Computed values

When S [P21/c] (+2% biaxial strain in the (010) plane) is calculated with revM06, the calculated smallest direct gap is 5.090 eV. When ZrSeTe [P3m1, #156] (+2.4% biaxial strain in the (0001) plane) is calculated with LAK, the density of states within about 0.2 eV of the Fermi level is 0.185 states/eV per atom.